Simulation summary

## Pt3AgCu8 [C2/m, No. 12]
r2SCAN meta-GGA results
lattice constant a: 8.990 Å
lattice constant b: 5.378 Å
lattice constant c: 6.450 Å
density: 12.81 g/cm³
mean distance to the nearest neighbour: 2.575 Å
β of the conventional cell: 92.99 °

## (110)-oriented Ti2WAl surface [P4/mmm, No. 123], 9.1-Å-thick slab
rMS-RPBEl results
density of states within about 0.2 eV of the Fermi level: 0.949 states/eV per atom

## BiSbSeTe2, two-dimensional crystal
r2SCAN+SOC results
remark: doubtful: it includes the strain energy of another functional's geometry
formation energy: -0.20 eV per atom

## (100)-oriented CoNbGe2 surface [P4/nmm, No. 129], 7.4-Å-thick slab
r2SCAN meta-GGA results
mean distance to the nearest neighbour: 2.449 Å
distance between the film's outermost nuclei: 5.835 Å
shortest distance between two atoms: 2.278 Å

## K2MgSnS4 [I-42m, No. 121]
DFT (PBEsol) results
volume: 24.3 Å³ per atom

## W3RhB3 [Cmcm, No. 63]
DFT-LDA results
density of states within about 0.4 eV of the Fermi level: 0.415 states/eV per atom

## Ba2AgSi, slab model of the (11-20) surface, approximately 9 Å thick, indexed in the unit cell of the ordered structure
HSE03 results
remark: doubtful: a missing or small moment may come from starting with too little spin, or none
density of states within about 0.2 eV of the Fermi level: 0.583 states/eV per atom

## (11-20)-oriented Bi2AsS surface [R-3m, No. 166], 8.0-Å-thick slab
HSE06 hybrid DFT results
density of states within about 0.2 eV of the Fermi level: 0.331 states/eV per atom

## Nb6RuIn [Pm-3], Au substituting for Ru, 1 in 4
vdW-DF-cx results
remark: doubtful: it includes the strain energy of another functional's geometry
substitution energy: 0.39 eV

## (100)-oriented YCu2Si2 surface [I4/mmm, No. 139], 7.9-Å-thick slab
OFR2 results
density of states within about 0.2 eV of the Fermi level: 0.432 states/eV per atom

## Ti2TaMoCo8 [Pmm2, No. 25], Zr atom occupying a Ti lattice site (next to 12 Co, 2 Ta and 2 Ti), on 1 of 4 sublattice sites
DFT-LDA results
density of states within about 0.4 eV of the Fermi level: 1.493 states/eV per atom
largest spin moment on one atom: 0.000 μB

## (110)-oriented MgZrIrIn surface [F-43m, No. 216], 6.9-Å-thick slab
DFT (PBEsol) results
work function: 3.94 eV

## GdVO4 [I41/amd], Si substituting for O, 1 in 24
DFT (PBEsol) results
lattice constant a: 7.184 Å
lattice constant c: 6.484 Å
mean distance from the doped site to its nearest neighbour: 1.762 Å
change in volume per atom: 2.873 %

## CaPtAs [P-6m2, No. 187]
r2SCAN meta-GGA results
remark: doubtful
density of states within about 0.4 eV of the Fermi level: 0.400 states/eV per atom

## Mo2Se3Te [Pm, No. 6], neutral Se-on-Te antisite, supercell of 24 atoms
rVV10 results
density of states within about 0.4 eV of the Fermi level: 0.343 states/eV per atom

## (0001)-oriented SnTe2 surface [P-3m1, No. 164], 11.3-Å-thick slab
HSE06 hybrid DFT results
computed band gap: 0.00 eV

## (110)-oriented InAlAsSb surface [Pmn21, No. 31], 11.2-Å-thick slab
HSE06 hybrid DFT results
electron affinity: 3.69 eV

## Fe5Ni7 [C2/m], (100) surface, 5.3 Å film
HSE06 hybrid DFT results
remark: doubtful: the cells may be in different spin or electronic states, so their differences needn't come from the stated change
net magnetic moment: 1.78 μB per atom

## La2PdZn4Ga3 [P-4m2], neutral Zn interstitial, 30-atom cell, from the pure elements
r2SCAN+SOC results
formation energy: 1.13 eV

## HfZr2Ta3N6 [P3m1, No. 156], Ru atom occupying a Ta lattice site (site 1 of 3), on 1 of 12 sublattice sites
r2SCAN meta-GGA results
remark: doubtful: the result may have an error that comes from the set-up or the analysis
mean distance from the doped site to its 6 nearest neighbours: 2.299 Å

## MgY4In3 [I4/mmm, No. 139]
PET-MAD-S 1.6 (machine-learned potential) results
lowest optical phonon at the zone centre (negative if imaginary): 67.54 cm⁻¹

## ThOPo [P4/nmm], sheet, 1 layer
rVV10 results
ionization potential: 5.23 eV

## (11-20)-oriented YAuSi surface [P-6m2, No. 187], 8.5-Å-thick slab
HSE06 hybrid DFT results
work function: 3.91 eV

## In2AlNAs2 [I-4m2, No. 119]
MACE-MPA-0 (machine-learned potential) results
shear modulus (Hill average): 29.59 GPa
Young's modulus (Hill average): 78.80 GPa
elastic constant C11: 125.8 GPa
elastic constant C12: 41.69 GPa
elastic constant C13: 65.09 GPa
elastic constant C33: 106.4 GPa